Calculated properties

1. ordered ZnSe₀.₂₅S₀.₇₅ [P4̄3m, #215], Gd atom occupying a Zn lattice site (Gd(Zn)), an ordered alloy: DD-RSH-CAM (remark: the carriers may be the host's own; a further charge may be stable; this method missed its lab check) highest stable charge 1 e
2. amorphous Ga-Zn-O with Ga:Zn = 5:1, O atom (bonded to 2 Ga and 1 Zn; 2.87 Å from the defect) at an O vacancy (charge +2; the missing O was bonded to 3 Ga; nearest metals Ga at 2.0 Å, Ga at 2.2 Å, Ga at 2.2 Å, Ga at 3.1 Å and Ga at 3.6 Å): LAK on r2SCAN geometries (remark: such values missed their lab check; a learned potential made the glass) quadrupole coupling C_Q of ¹⁷O 4.70 MHz
3. a-InGaZnO₄ terminated by OH at an areal density of 6.9 nm⁻², band of the antisymmetric deformation of CH3 bonded to Al (2 modes per cell) at the reacting site after the step O-H* + O-AlMe2* → (O)2AlMe* + CH4 (earlier: AlMe3 monomer binds at O-H and loses Me as CH4), 1.2 nm² cell: rev-vdW-DF2 (remark: such values missed their lab check in r2SCAN+rVV10; one small patch, and a learned potential made the glass; the product may have lower forms) harmonic wavenumber (intensity-weighted mean) 1397 cm-1
4. hydroxylated monoclinic HfO₂(1̄11) (2.3 terminal and 2.3 bridging OH per nm²) with 0.8 HCl per nm² added, recoil ejection of H2O from the surface, kick along the outward normal to the group H2O as a whole, which has 1 O-Hf bond to the surface and whose O lies 0.59 Å below the highest atom, 1.31 nm² cell at 0 K: r2SCAN length of its O-Hf bond to the surface (before the kick) 2.25 Å, mean O-H bond length within the group (before the kick) 0.99 Å, total Bader charge of the group (before the kick) 0.03 e, Bader charge of the kicked O (before the kick) -1.34 e, mean Bader charge of the Hf bonded to it (before the kick) 2.66 e
5. amorphous InGaZnO_x (In/Ga/Zn molar ratio 1/1/2), O atom (bonded to 2 In and 1 Ga at 1.84 to 2.15 Å), defect-free, quenched sample 8: r2SCAN with semicore states (remark: such values missed their lab check; a learned potential made the glass) quadrupole coupling C_Q of ¹⁷O 4.45 MHz
6. reaction Ru(acac)2(CO)2* + O* → Ru(acac)2(CO)* + CO2* on Ru(0001) precovered with 5.0 O per nm², 1.59 nm² cell, acac: acetylacetonate: RPBE//rev-vdW-DF2 (remark: the barrier may be too low, as DFT didn't follow the whole path; DFT didn't follow the whole path) activation barrier from the separately adsorbed reactants 1.61 eV
7. amorphous InGaZnO_x (In/Ga/Zn molar ratio 3/2/1), In atom (bonded to 5 O; 2.73 Å from the defect) at interstitial H (charge +1; as a hydroxyl; nearest metals Ga at 2.5 Å, In at 2.6 Å, In at 2.7 Å, In at 2.8 Å and In at 2.8 Å): r2SCAN (remark: such values missed their lab check, which had only other elements; a learned potential made the glass; the sign means little, as η is near 1) quadrupole coupling C_Q of ¹¹⁵In 215 MHz, field-gradient asymmetry η 0.94
8. SiO₂ (amorphous, 4.1 surface OH per nm²), Ti atom (in Br2Ti; bonded to 2 Br, and to 2 O of the surface) of the adsorbed product of the step O-H* + O-TiBr3* → (O)2TiBr2* + HBr (earlier: TiBr4 binds at O-H and loses Br as HBr), coverage 0.69 per nm²: PBEsol ΔSCF on r2SCAN+rVV10 geometries (remark: not checked against measurements; one small patch, and a learned potential made the glass; the surface is metastable, as it has a lower form; the product may have lower forms; less sure for a transition metal in a compound) core-level Ti 2p3/2 binding-energy shift (relative to Ti bonded to 4 Br in gaseous TiBr4) -0.44 eV